Simulation summary

crystal	space group	system	method	remark	workfunction [eV]
CrCu8	I4/mmm	(001) surface, 3.6 Å film	r²SCAN	-	4.5
Pt2NiZn	I4/mmm	(100) surface, 9.7 Å film	HSE06	doubtful	4.7
PtAgBi₂ intermetallic	#164	(10-10) face, 7.7 Å film	HSE12	doubtful	4.3
scandium palladium silicide (Sc₂PdSi₂)	-	(100)-cut slab, about 13 Å thick (on the ordered crystal's own axes), with Lu for the outermost Sc	rev-vdW-DF2	-	3.5
Li₂MgIn intermetallic	#225	(110) face, 7.0 Å film	HSE06	-	3.7
MnP-type ZrTe	Pnma	(110) surface, 8.3 Å film	v2-sregTM	-	3.9
Ca₃Mg₂In₃ intermetallic	#71	(010) face, 9.8 Å film	r²SCAN	-	3.2
titanium germanide (Ti₅Ge)	#65	(010) face, 6.4 Å film	LDA+SOC	-	4.7
Rh2ZnGe	Fm-3m	(110) surface, 8.4 Å film	optB88-vdW	-	5.1
barium platinum boride (BaPt₄B₄)	#87	(001) face, 3.5 Å film	HISS	-	3.7
Ru2IrCo	P-6m2	(11-20) surface, 5.3 Å film	HSEsol	-	4.6
Ni₄InSn₆ intermetallic	#121	(100) face, 10.1 Å film	HSE06	-	4.4
Ru₃Ir intermetallic	#59	(100) face, 4.3 Å film	WC	-	5.1
CoPt₂Ni₃ intermetallic	#8	(010) face, 7.9 Å film	HSE06	-	4.5
Pd₈AuIn₂ intermetallic	#12	(100) face, 13.4 Å film	r²SCAN	-	4.5
MnPt3Sb8	R-3	(0001) surface, 11.1 Å film	r²SCAN	not the ground state	4.6
(10-10)-oriented As₂SSc₃ surface	#164	6.5 Å film	HSE06	-	3.8
magnesium lanthanum antimonide (Mg₈LaSb₆)	#148	(10-11) face, 13.3 Å film	LDA	-	4.1
FePtCu₂ intermetallic	#99	(110) face, 9.5 Å film	LDA	-	5.2
Hf5C4N	-	(100) film, about 11 Å thick ({310} on the underlying cubic axes)	HSE06	doubtful	3.4
TaRh2Zn	I4/mmm	(100) surface, 6.1 Å film	r²SCAN	-	4.6
ruthenium monohydride (RuH)	#225	(110) face, 9.8 Å film	r²SCAN	-	4.4
Mg2Pd3Sn	P-3m1	(10-10) surface, 11.7 Å film	HSE06	-	3.6
YScAs	P4/nmm	(101) surface, 14.4 Å film	r2SCAN+SOC	-	2.8